crystal; space group; system; functional; remark; result
In2Na6As3P; Cm, no. 8; -; DFT-LDA; -; formation energy from the elements -0.43 eV per atom
La4Pd2Zn2BC; I4/mmm; +2.4% uniaxial strain along [100]; r2SCAN meta-GGA; without LO-TO splitting; ω_max(Γ) 804 cm^-1
Ti2GeC; R3m, no. 160; -; DFT-LDA; -; formation energy from the elements -0.88 eV per atom
GaAlN2; Cm; +2.25% uniaxial strain along [100], other dimensions held; r2SCAN meta-GGA; without LO-TO splitting; ω_max(Γ) 703 cm^-1